Simulation summary

Formula	Functional	Remark	Result
ReSi3 on amorphous HfSiO4	r²SCAN	a learned potential made the glass	Φ_m of the separated electrode 4.714 eV; work of adhesion W_ad for rigid separation 1.020 J/m²
NbV electrode on a-ZrO2	r²SCAN	a learned potential made the glass	Φ_m of the separated electrode 3.900 eV; work of adhesion W_ad for rigid separation 3.772 J/m²
largely disordered CdRe electrode on a-HfO2, with 2 interfacial O atoms per nm²	r²SCAN	a learned potential made the glass	Φ_m of the separated electrode 4.718 eV; work of adhesion W_ad for rigid separation 2.257 J/m²
crystalline Nb3ZrC4 electrode on a-ZrO2, with 4.5 interfacial O atoms per nm²	r²SCAN	a learned potential made the glass	Φ_m of the separated electrode 5.028 eV
TaW electrode on a-ZrO2	r²SCAN	a learned potential made the glass	Φ_m of the separated electrode 4.089 eV; work of adhesion W_ad for rigid separation 3.449 J/m²
crystalline W3Lu electrode on a-HfO2, with 7 interfacial O atoms per nm²	r²SCAN	a learned potential made the glass	Φ_m of the separated electrode 3.862 eV; work of adhesion W_ad for rigid separation 3.819 J/m²
crystalline Ti3NbN4 electrode on a-Al2O3, with 7 interfacial O atoms per nm²	r²SCAN	a learned potential made the glass	Φ_m of the separated electrode 6.096 eV
CdPt electrode on a-HfO2	r²SCAN	a learned potential made the glass	Φ_m of the separated electrode 4.098 eV; work of adhesion W_ad for rigid separation 1.176 J/m²